transition-state theory on r2SCAN+rVV10 predicts that the reaction O-[C3H9Si]* + Y(MeCp)3 → O-Y(MeCp)2* + [C3H9Si]MeCp (Y(MeCp)3 = tris(methylcyclopentadienyl)yttrium) at a full inhibitor layer of (dimethylamino)trimethylsilane (bound by SiMe3(NMe2) + H* → SiC3H9* + C2H7N; 2.5 per nm²) on amorphous HfO2 with 6.7 OH per nm² (1.19 nm² cell, gas at 10 Pa) (remark: not checked against measurements; from a constrained structure, not a true saddle; one patch of a glass that a learned potential made; the final products' energy is unknown; with estimated vibrations) has a log10 of the net turnover frequency in s⁻¹ at 150 °C, neglecting competing reactions of -38.8, a log10 of the net turnover frequency in s⁻¹ at 250 °C, neglecting competing reactions of -32.0 and a log10 of the net turnover frequency in s⁻¹ at 350 °C, neglecting competing reactions of -27.4.
transition-state theory on optB88-vdW//r2SCAN+rVV10 predicts that trihydrido(trimethylamine)aluminium adsorbed on a full inhibitor layer of aniline (bound by aniline → C6H6N* + ½ H2; 4.5 per nm²) on bare TiN(100) surface (1.78 nm² cell) (remark: not checked against measurements; its electronic state is in doubt; with estimated vibrations) has a log10 of the rate coefficient for molecular desorption in s⁻¹ at 150 °C of 12.4.